Simulation summary

At the r2SCAN+D3(BJ)-ATM level, a Mg2Cd2Se3Te(11-20) slab (R3m) (t_film = 10.8 Å) shows an ionization potential of 5.69 eV. According to DFT (LDA), a sheet of GeSbTe3 (R-3) (2 monolayers) has an ionization potential of 4.99 eV. According to DFT-r2SCAN, the (10-10) surface of SrCa2O3 (P-3m1) (12.0 Å film) has an ionization potential of 2.89 eV. According to r2SCAN+rVV10, the (010) surface of BiGaO3 (Pmc21) (17.6 Å film) has an ionization potential of 5.49 eV. At the DFT-r2SCAN level, a Cs2IrClBr5(100) slab (I4mm) (t_film = 7.4 Å) shows an ionization potential of 6.12 eV. At the HSEsol level, a CsAcS2(11-20) slab (R-3m) (t_film = 6.6 Å) shows an ionization potential of 4.27 eV. At the WC level, an ordered Mg0.4Cd0.6S(100) slab (I-4m2) (t_film = 8.2 Å) shows an ionization potential of 6.14 eV. According to WC, a Rb2PdCl3I(110) slab (Amm2) (t_film = 4.1 Å) has an ionization potential of 5.47 eV. According to DFT-PBEsol, a sheet of NiCuC4N4 has an ionization potential of 6.29 eV. At the MS2 level, Cl at the I position in a sheet of ordered AuBr0.5I0.5 (substituted fraction x = 1/9) (remark: doubtful) shows an ionization potential of 4.96 eV. At the TASK level, a Cs2LiIrBr6(11-20) slab (P-3m1) (t_film = 14.9 Å) shows an ionization potential of 5.38 eV. According to DFT-HSE06, an Ag2HgGeS2Te2(110) slab (Fmm2) (t_film = 9.0 Å) (remark: doubtful: the cells may differ in a second way, such as a distortion that only some of them made, so their differences needn't come from the stated change) has an ionization potential of 5.57 eV. According to r2SCAN+rVV10, an YAgSe2(100) slab (P-42_1m) (t_film = 6.6 Å) has an ionization potential of 6.52 eV. According to DFT (LDA), a PbS(11-20) slab (P6_3/mmc) (t_film = 8.1 Å) has an ionization potential of 4.57 eV. In experiments on PbS (Fm-3m), the ionisation energy is 5 eV (photoemission threshold). At the r2SCAN+D3(BJ) level, an In2GaP2Sb(010) slab (Imm2) (t_film = 6.3 Å) shows an ionization potential of 4.63 eV. According to DFT-HSE06, a sheet of ordered MoSe0.5S1.5 (remark: doubtful) has an ionization potential of 6.39 eV.